1. PbSn4O9 in C2, no. 5: DFT-PBEsol (remark: without LO-TO splitting) highest-frequency Γ mode without LO–TO splitting 784 1/cm
2. Hf4Ru5Li in P4/mmm: DFT-PBEsol (remark: without LO-TO splitting) highest-frequency Γ mode without LO–TO splitting 503 1/cm